Computed values

Calculations on the (1 0 0) face of MgCdZn<sub>3</sub>Te<sub>5</sub> (Imm2) (6.6 Å film) with r²SCAN yield a surface energy of 0.34 J/m2. Calculations on TiAuAl (P6<sub>3</sub>/mmc) with LDA yield a density of states within about 0.2 eV of the Fermi level of 0.944 states/eV per atom. Calculations on ZrTiMoIr (F-43m) with r²SCAN yield a lattice constant a of 6.412 Å. Calculations on Ti<sub>2</sub>Co<sub>6</sub>B (Fm-3m) with GGA-PBEsol yield a density of states within about 0.4 eV of the Fermi level of 0.781 states/eV per atom and a largest spin moment on one atom of 0.000 μB.